First-principles data

ZrPtS4 (C2/m, No. 12), -0.75% (100) biaxial strain by optB88-vdW => energy relative to the unstrained structure 1.054 meV atom⁻¹, mean in-plane stress (negative in compression) -1.083 GPa